Simulation summary

r2SCAN predicts that LaGdO2 (R-3m) has a colour parameter L* of 86, a CIELAB red-green coordinate a* of -9, a yellowness (b*) of 25 and a metric chroma C*$_{ab}$ of 26.